First-principles data

compound & system & theory & result \\
\hline
Si(100)-(2×1):H surface (initially one H per dimer atom) with HCl added at a coverage of 2.5 nm⁻² & recoil ejection of H from the surface, individual trajectory of hydrogen recoiling perpendicularly outward from 0.32 Å below the slab's highest atom, initial kinetic energy 4.171 eV, 1 H–Si bond to the surface, 0 K, 1.18 nm² cell & r2SCAN molecular dynamics & height of the H atom above its initial position at 1.96 fs 0.54 angstrom; height of the H atom above its initial position at 4.27 fs 1.06 angstrom; height of the H atom above its initial position at 7.42 fs 1.55 angstrom; height of the H atom above its initial position at 11.76 fs 2.00 angstrom; height of the H atom above its initial position at 19.39 fs 2.57 angstrom \\
(2×1)-reconstructed Si$_{0.5}$Ge$_{0.5}$(100) surface with one H bonded to each dimer atom and 0.8 HF per nm² added afterward & recoil ejection of H from the surface, 3.333 eV H recoil perpendicular to and away from the surface, outermost site, 1 H–Ge surface bond, cell area 1.22 nm², 0 K, one run & r2SCAN molecular dynamics & height of the H atom above its initial position at 2.26 fs 0.53 angstrom; height of the H atom above its initial position at 5.26 fs 1.05 angstrom; height of the H atom above its initial position at 9.73 fs 1.56 angstrom; height of the H atom above its initial position at 16.03 fs 2.05 angstrom \\